First-principles data

HSE gives N on As's site next to a vacancy of Ga in zinc-blende GaAs (space group F-43m) (charge -2, spin 1/2, about C1 symmetry, nucleus: As with 4 Ga at 2.45 to 2.50 Å, 7.71 Å from the atom with the most spin) a CQ(⁷⁵As) of 12.6 MHz, a nuclear quadrupole coupling asymmetry η of 0.86, a ∫(ρ↑ − ρ↓) dV over the atom's Voronoi cell of 0.035 electrons, an atomic s spin population ρs (PAW sphere) of 0.001 electrons and an integrated p spin density inside the atomic PAW sphere of 0.020 electrons.